DFT results

## Rb4Hf4Ge3O16 (P-4, tetragonal), (1 0 2)-oriented surface
r²SCAN results
γ_surf: 0.73 J m⁻²

## CsTaS3 (P63/mmc, hexagonal), (20-21)-oriented surface
r2SCAN+rVV10 results
remark: perhaps lowered by a distortion
γ_surf: 0.26 J m⁻²

## SrLa2Si2S2 (R-3m, rhombohedral), (01-18)-oriented surface
GGA-PBEsol results
γ_surf: 0.76 J m⁻²

## (Se6)(Te3Se3) (R3, rhombohedral), (0001)-oriented surface
r2SCAN+rVV10 results
γ_surf: 0.21 J m⁻²

## PdTe (R3m, rhombohedral), (10-10)-oriented surface
r²SCAN results
γ_surf: 0.51 J m⁻²

## YZr2N3 (P-3m1, trigonal), (01-12)-oriented surface
r²SCAN results
γ_surf: 1.45 J m⁻²

## MgZr2N3 (Immm, orthorhombic), (1 3 0)-oriented surface
r²SCAN results
γ_surf: 1.43 J m⁻²

## orthorhombic perovskite CaTiO3, (1 2 0)-oriented surface
r²SCAN results
γ_surf: 1.26 J m⁻²

## Ac4Si3 (I-43d, cubic), (2 1 1)-oriented surface
r²SCAN results
γ_surf: 0.88 J m⁻²

## PdPt2Te3 (P63/mmc, hexagonal), (10-13)-oriented surface
r2SCAN+rVV10 results
γ_surf: 0.60 J m⁻²

## ZnSb2 (Pna21), (310) surface
r²SCAN results
remark: may be polar
γ_surf: 0.46 J m⁻²

## KGa3Al2SnP6 (P3m1), (11-20) surface
r²SCAN results
γ_surf: 0.89 J m⁻²

## K6Mg3As4S12 (I-43d, cubic), (1 1 0)-oriented surface
r²SCAN results
remark: perhaps lowered by a distortion
γ_surf: 0.39 J m⁻²

## K6Mg3As4S16 (I-43d, cubic), (4 1 1)-oriented surface
r²SCAN results
remark: perhaps lowered by a distortion
γ_surf: 0.42 J m⁻²

## Ti3Se4 (P63/m, hexagonal), (21-30)-oriented surface
GGA-PBEsol results
γ_surf: 0.86 J m⁻²

## Cs4Al2O4(O2) (C2, monoclinic), (5 1 1)-oriented surface
r²SCAN results
γ_surf: 0.51 J m⁻²

## ScNb13N (P4/mmm, tetragonal), (1 1 1)-oriented surface
r²SCAN results
γ_surf: 2.23 J m⁻²

## ThS (P63/mmc, hexagonal), (10-10)-oriented surface
r²SCAN results
γ_surf: 1.05 J m⁻²

## KBaBi (Pnma, orthorhombic), (1 0 1)-oriented surface
r2SCAN+rVV10 results
γ_surf: 0.51 J m⁻²

## CoMn2N3 (P-3m1), (01-12) surface
r²SCAN results
γ_surf: 2.27 J m⁻²

## TiFeCo2 (Fm-3m, cubic), (2 1 1)-oriented surface
r²SCAN results
γ_surf: 2.80 J m⁻²

## marcasite FeTe2 (Pnnm, orthorhombic), (1 1 0)-oriented surface, non-spin-polarized
r²SCAN results
γ_surf: 1.02 J m⁻²

## LiLaMg2 (P42/mmc), (001) surface
r²SCAN results
γ_surf: 0.84 J m⁻²

## NbW3 (R-3m, rhombohedral), (10-17)-oriented surface
r²SCAN results
γ_surf: 3.71 J m⁻²

## Mg3GeBr3 (Pm-3m, cubic), (2 1 0)-oriented surface
GGA-PBEsol results
remark: perhaps lowered by a distortion
γ_surf: 0.17 J m⁻²

## Cs4GaAlSb2Te2 (C2), (100) surface
r²SCAN results
γ_surf: 0.12 J m⁻²

## Ta6O (P-1, triclinic), (0 1 -1)-oriented surface
r²SCAN results
γ_surf: 2.64 J m⁻²

## CdSb2 (Pna21, orthorhombic), (0 1 0)-oriented surface
r2SCAN+rVV10 results
γ_surf: 0.52 J m⁻²

## KZnAlAs2 (P3m1, trigonal), (11-20)-oriented surface
r2SCAN+rVV10 results
γ_surf: 0.61 J m⁻²

## W2ReC3 (R32, rhombohedral), (21-31)-oriented surface
r²SCAN results
γ_surf: 4.00 J m⁻²

## hexagonal NiSe (P63/mmc, hexagonal), (10-11)-oriented surface
r²SCAN results
remark: may be polar
γ_surf: 0.77 J m⁻²

## ZnAl5As6 (P31m, trigonal), (21-30)-oriented surface
r²SCAN results
γ_surf: 0.75 J m⁻²